Simulation summary

Formula  Space group  Case  experiment  Theory  Remark  Result
WC-type VN  P$\bar{6}$m2, no. 187  -  VN (Fm-3m): formation enthalpy = -217.2 kJ/mol (298 K)  PET-MAD-S 1.6 (machine-learned potential)  -  ΔH$_f$ -1.4 eV/atom
Ge3 Pb2 Si1  P3m1, no. 156  -  -  r²SCAN+rVV10  -  atomic volume 28 A^3/atom
Mn1 O2 S2 Ta1  Pm, no. 6  external pressure of 8 GPa  -  DFT-r2SCAN  -  N(E) within ~0.2 eV of E$_F$ 0.146 states/eV per atom; spin polarization near the Fermi level 77.90 %; max. atomic spin moment m$_s$ 3.829 μB
Hg1 O14 P4 V2  P$\bar{1}$, no. 2  (010) biaxial strain, ε = -3%  -  DFT-r2SCAN  -  total magnetic moment per atom 0.2 μB/atom
Sc2PbZrO6  Pmn21  +4.5% uniaxial strain along [100], other dimensions held  -  DFT-PBE  doubtful  strain energy per atom 14.15 meV/atom
O3-type NaCrS$_2$  R$\bar{3}$m, no. 166  (0001) biaxial strain, ε = -2%  -  DFT-PBE  -  total magnetic moment per atom 0.8 μB/atom
Co4 Fe2 Mn1 Ni5  Pmmm, no. 47  +2.4% [001] uniaxial strain  -  DFT-PBEsol  -  distance from Fe to its farthest first-shell neighbor 2.482 Å; mean lateral strain ε$_{lat}$ -0.801 %
chalcopyrite CuGaSe$_2$  -  external pressure of 2 GPa  CuGaSe2 (chalcopyrite, I-42d) at ambient pressure: band gap = 1.68 eV  PBEsol+U  -  theoretical smallest direct gap 0.826 eV